SiMe3(OMe) adsorbed on bare α-Al2O3(0001), molecular adsorption, coverage 0.73 nm⁻² by RPA@PBEsol//r²SCAN+rVV10 (remark: not checked against measurements; at best metastable, as a reacted form is lower in r2SCAN+rVV10) → adsorption energy, negative when adsorption is favourable -1.75 eV
BuSH adsorbed on bare CoSi2(111), ending in a Si-Co-Si trilayer, molecular adsorption, coverage 0.91 nm⁻² by vdW-DF2 (remark: not checked against measurements) → adsorption energy, negative when adsorption is favourable -0.49 eV
Hf(MeCp)2Me(OMe) adsorbed on amorphous SiO2 with 4.1 OH per nm², molecular adsorption, coverage 0.69 nm⁻² by r²SCAN+rVV10 (remark: this method missed its lab check; one small patch, and a learned potential made the glass; the surface is metastable, as it has a lower form) → adsorption energy, negative when adsorption is favourable -1.51 eV
HfCp2Cl2 adsorbed on Si(100)-(2×1), with one OH and one H on each dimer, and every OH on the same side of the row, molecular adsorption, coverage 0.85 nm⁻² by rev-vdW-DF2//r²SCAN+rVV10 (remark: not checked against measurements) → adsorption energy, negative when adsorption is favourable -0.77 eV